DFT results

## tetragonal Hf2Zr2Ni3As8 (space group P-4m2)
MACE-MPA-0 (machine-learned potential) results
bulk modulus: 134 GPa

## HfVGa (space group P4/nmm)
PET-MAD-S 1.6 (machine-learned potential) results
bulk modulus: 134 GPa

## CsRbBr2F2 (space group Cmcm)
LDA results
bulk modulus: 29 GPa

## monoclinic MgHgZn2SeS3 (space group Cm)
r2SCAN results
bulk modulus: 64 GPa